DFT results

- CuHf$_4$Ru in F$\bar{4}$3m: r2SCAN magnetic moment per atom 0.06 μB/atom
- SrGdCuSe3 (strontium gadolinium copper selenide) in Pnma, No. 62: r2SCAN+rVV10 density ρ 6.16 g/cm³, formation energy with respect to competing phases -43 meV per atom, atomisation energy per atom 4.86 eV atom⁻¹
- FeGaTeO6 in P-31c: r2SCANh magnetic moment per atom 0.00 μB/atom
- podlesnoite (BaC$_2$Ca$_2$F$_2$O$_6$): r2SCAN position of the hole polaron level relative to the valence band edge 2.29 eV, self-trapped hole (STH) binding energy 0.97 eV